DFT results

CaPbS₂ in R3̄m | GGA-PBE | average electron effective mass 0.27 mₑ
Ga₃B₂N₅ in I4̄m2, +1.5% shear strain between [001] and [110] | GGA-PBEsol (remark: doubtful) | average electron effective mass 0.37 mₑ
SnGe₂Si₃N₈ in Pm, at 15 GPa | SCAN | average electron effective mass 0.44 mₑ
Al₄SiO₈ in C2/m, at 1.5 GPa | vdW-DF-C09 | average electron effective mass 0.39 mₑ